DFT results

NaAuP2 (C2/c, monoclinic) | r²SCAN shifted to the HSE06 gap | refractive index at 589 nm (along b) 3.51 | refractive index at 589 nm (at 27° from c) 3.58 | refractive index at 589 nm (at 59° from a) 4.27
marcasite-type nickel diselenide | r²SCAN shifted to the HSE06 gap | refractive index at 589 nm (along a) 5.20 | refractive index at 589 nm (along b) 4.65 | refractive index at 589 nm (along c) 4.68
LiNd3SiS7 (P63, hexagonal) | r²SCAN shifted to the HSE06 gap | refractive index at 589 nm (across c) 2.64 | refractive index at 589 nm (along c) 2.62
TiGeSe3 (Pnma) | r²SCAN+rVV10 shifted to the HSE06 gap | refractive index at 589 nm (along a) 3.88 | refractive index at 589 nm (along b) 3.26 | refractive index at 589 nm (along c) 3.54
YI2F (Immm) | r²SCAN+rVV10 shifted to the HSE06 gap | refractive index at 589 nm (along a) 2.16 | refractive index at 589 nm (along b) 1.80 | refractive index at 589 nm (along c) 2.09
C7H14Br2O3 (Pmn21, orthorhombic) | r²SCAN+rVV10 shifted to the HSE06 gap | refractive index at 589 nm (along a) 1.70 | refractive index at 589 nm (along b) 1.57 | refractive index at 589 nm (along c) 1.61
K2Fe(CO3)(PO4) (P21/m, monoclinic) | r²SCAN+U shifted to the HSE06 gap | refractive index at 589 nm (along b) 1.61 | refractive index at 589 nm (nearly perpendicular to the bc plane) 1.64 | refractive index at 589 nm (at 3° from c) 1.73
K2PbCr2O8 (R-3m, rhombohedral) | r²SCAN shifted to the HSE06 gap | refractive index at 589 nm (across c) 2.21 | refractive index at 589 nm (along c) 2.12
potassium hexacyanoplatinate(IV) (P-31m, trigonal) | r²SCAN shifted to the HSE06 gap | refractive index at 589 nm (across c) 1.58 | refractive index at 589 nm (along c) 1.59 [measured: K2Pt(CN)6 (phase not stated): refractive index 1.505 (single crystal, middle principal value), refractive index 1.491 (single crystal, least principal value)]
C12H12O6P2Pb (C2/c) | r²SCAN+rVV10 shifted to the HSE06 gap | refractive index at 589 nm (at 12° from c) 1.73 | refractive index at 589 nm (along b) 1.80 | refractive index at 589 nm (at 23° from a) 1.92
KPuMo2O8 (P-3m1, trigonal) | r²SCAN shifted to the HSE06 gap | refractive index at 589 nm (across c) 1.98 | refractive index at 589 nm (along c) 1.95
NaMnVCl6 (P-31c, trigonal) | r²SCAN+U shifted to the HSE06 gap | refractive index at 589 nm (across c) 1.88 | refractive index at 589 nm (along c) 1.82
Sr3Sb2Te2S4 (R-3m) | r²SCAN+rVV10 shifted to the HSE06 gap | refractive index at 589 nm (across c) 4.21 | refractive index at 589 nm (along c) 3.48
CaScS2F (P4/nmm) | r²SCAN shifted to the HSE06 gap | refractive index at 589 nm (across c) 2.42 | refractive index at 589 nm (along c) 2.64
Pb2UO2(TeO3)3 (P21/c, monoclinic) | r²SCAN shifted to the HSE06 gap | refractive index at 589 nm (at 8° from a) 2.15 | refractive index at 589 nm (nearly perpendicular to the ab plane) 2.19 | refractive index at 589 nm (along b) 2.20
lithium chlorosulfonate (C2/m, monoclinic) | r²SCAN+rVV10 shifted to the HSE06 gap | refractive index at 589 nm (nearly perpendicular to the bc plane) 1.55 | refractive index at 589 nm (along b) 1.56 | refractive index at 589 nm (at 3° from c) 1.68
C4H16Cl4N2O2Pd (P21/c) | r²SCAN+rVV10 shifted to the HSE06 gap | refractive index at 589 nm (along b) 1.69 | refractive index at 589 nm (at 29° from a) 1.77 | refractive index at 589 nm (at 51° from c) 1.79
C16H18ClN3O2 (P-1, triclinic) | r²SCAN+rVV10 shifted to the HSE06 gap | refractive index at 589 nm (at 3° from a) 1.57 | refractive index at 589 nm (at 40° from b) 1.92 | refractive index at 589 nm (at 45° from c) 2.16
C22H28CuN2O10 (P-1, triclinic) | r²SCAN+rVV10 shifted to the HSE06 gap | refractive index at 589 nm (at 21° from b) 1.53 | refractive index at 589 nm (at 13° from a) 1.70 | refractive index at 589 nm (at 28° from c) 1.80
AgGaCl4 (I-4) | r²SCAN+rVV10 shifted to the HSE06 gap | refractive index at 589 nm (across c) 1.78 | refractive index at 589 nm (along c) 1.77
La5Y3O12 (I212121) | r²SCAN shifted to the HSE06 gap | refractive index at 589 nm (along a) 1.97 | refractive index at 589 nm (along b) 1.96 | refractive index at 589 nm (along c) 1.96
C10H12Br2O2 (P-1, triclinic) | r²SCAN+rVV10 shifted to the HSE06 gap | refractive index at 589 nm (at 23° from a) 1.69 | refractive index at 589 nm (at 22° from c) 1.90 | refractive index at 589 nm (at 22° from b) 2.03
K3ErY2Se6 (C2/m, monoclinic) | r²SCAN+rVV10 shifted to the HSE06 gap | refractive index at 589 nm (perpendicular to the ab plane) 2.29 | refractive index at 589 nm (along a) 2.45 | refractive index at 589 nm (along b) 2.45
KDy(SO4)2·H2O (P21/c) | r²SCAN shifted to the HSE06 gap | refractive index at 589 nm (along b) 1.60 | refractive index at 589 nm (at 41° from a) 1.61 | refractive index at 589 nm (at 11° from c) 1.62 [measured: refractive index 1.554 (single crystal, at 488 nm, least principal value, 298 K)]